## Sr2H3B5O11 in C2, neutral H vacancy (2-fold site), 42-atom cell
DFT (PBEsol) results
total magnetization of the cell: 1 μ_B
max. atomic spin moment m_s: 0.318 μ_B

## Sr2LaNbN4 in Pmn21, V_N^{×} (site 1 of 3), simulation box of 32 atoms
DFT (r2SCAN) results
remark: doubtful: differences from other cells or methods may come from unequal k-meshes, smearings or other settings
max. atomic spin moment m_s: 0.039 μ_B

## Y6GeTe3Se2 in C2/m, Br_Te (site 1 of 2), 1 of 9 replaced
DFT (PBEsol) results
D(E) averaged from about 0.4 eV below to about 0.4 eV above E_F: 0.413 states/eV per atom

## Ti8HfVGe6 in I-42m
vdW-DF-cx results
calculated band gap: 0.00 eV

## NaCaClBr2 in Cmcm, (100) surface plane, 4.1 Å thick film
hybrid DFT (HSE06) results
electron affinity (EA): 2.47 eV

## AlGaSbAs in Cmmm
hybrid DFT (HSE06) results
energy relative to the composition-weighted average of Al2SbAs and Ga2SbAs in their Cmmm forms: 7.200 meV atom⁻¹

## ZrSe2Cl2, F_Cl in a sheet, F doping level: 25%
HISS results
calculated largest eigenvalue gap in the neighborhood of the Fermi level: 2.753 eV
calculated HOMO-LUMO energy gap ΔE_HL: 2.753 eV

## CuInSn in F-43m, (110) surface, 17.8 Å film
hybrid DFT (HSE06) results
remark: doubtful: it includes the strain energy of another functional's geometry
γ_surf: 0.58 J/m²

## Sr3IrN3 in P63/m, (0001) surface, 7.9 Å film
SG4 results
D(E) averaged from about 0.2 eV below to about 0.2 eV above E_F: 0.824 states/eV per atom

## ordered Sn0.5Ge0.5SSe in Cm
rev-vdW-DF2 results
calculated E_g^dir: 0.456 eV

## monoclinic Cu2SiS3 in Cc, (010) surface, 11.0 Å film
DFT (r2SCAN) results
remark: doubtful: it includes the strain energy of another functional's geometry
γ_surf: 0.48 J/m²

## ordered HfTa0.5Nb1.5N3 in P3m1, Ti_Hf (site 1 of 2), 1 of 8 replaced
BEEF-vdW results
D(E) averaged from about 0.4 eV below to about 0.4 eV above E_F: 0.278 states/eV per atom